## Al4Ru2FeSi(110) (space group #123)
r2SCAN meta-GGA results
E_surf: 1.7 J/m²

## GeSiC2(103) (space group #115)
r²SCAN+rVV10 results
remark: may be polar
E_surf: 3.2 J/m²

## HfTiAl5Si (space group Pmm2), (011) surface
r2SCAN meta-GGA results
E_surf: 1.7 J/m²

## KMoOCl2F3 (space group P-1), (1-11) surface
r²SCAN+rVV10 results
E_surf: 0.2 J/m²